DFT results

formula  space group  theory  permittivity at 633 nm (ε1)  permittivity at 633 nm (ε2)
Ba2Rh3IrSn4  P-4m2  DFT (r2SCAN)  -2.4  14
cubic Sr2ZnFeO6  #225  r²SCAN+U  -0.52  9.9
orthorhombic HfV5Mo6  #71  DFT (r2SCAN)  -1.2  28
tetragonal ZrNbCu2Sn4  #99  DFT (r2SCAN)  6.5  27
hexagonal MnZn3  #194  DFT (r2SCAN)  -4.8  11
monoclinic Au8ZnAl2  #12  DFT (r2SCAN)  -19  23
rhombohedral ordered Hf0.75Zr0.25Co  #166  DFT (r2SCAN)  9.3  15
tetragonal ordered CaPd2Ge1.5Si0.5  #115  DFT (r2SCAN)  -12  11